When Rh2Ni4AlGe5 (I4/mmm) is calculated with r²SCAN (remark: without LO-TO splitting), the ω_max(Γ) is 308 1/cm.